DFT results

[MS2] VCrIrSi (F-43m): density of states within about 0.4 eV of the Fermi level = 0.358 states/eV per atom
[r2SCAN+SOC] tetragonal Al1 Cu2 Se4 Zn1 (I-42m): density of states within about 0.4 eV of the Fermi level = 0.502 states/eV per atom
[r2SCAN+SOC] tetragonal Ag3 Al4 Ga1 La2 (P-4m2), point defect Cd_Ga, 1 in 4: density of states within about 0.4 eV of the Fermi level = 0.450 states/eV per atom
[r²SCAN] YB6 (Pm-3m), Pt substituting for Y, 1 in 4: density of states within about 0.4 eV of the Fermi level = 0.099 states/eV per atom
[GGA-PBEsol] Y3Zn2Al3 (Cmcm), neutral Y vacancy (next to 5 Al, 6 Y and 4 Zn), 48-atom cell: density of states within about 0.4 eV of the Fermi level = 0.661 states/eV per atom
[r2SCAN+rVV10] tetragonal Ge1 La1 N1 Pd1 (P4/nmm), point defect O_N, 1 in 8: density of states within about 0.4 eV of the Fermi level = 0.368 states/eV per atom
[GGA-PBEsol] tetragonal Ga1 La1 Rh1 (P4/nmm), point defect Pb_Ga, 1 in 8: density of states within about 0.4 eV of the Fermi level = 0.708 states/eV per atom
[HSE06] Pt4NiCuAl9 (Cm), neutral Al vacancy (site 1 of 9), 45-atom cell: density of states within about 0.4 eV of the Fermi level = 0.359 states/eV per atom